First-principles data

rhombohedral LaCuSeTe in R-3m, No. 166 by r²SCAN -> ΔH_f -1.29 eV/atom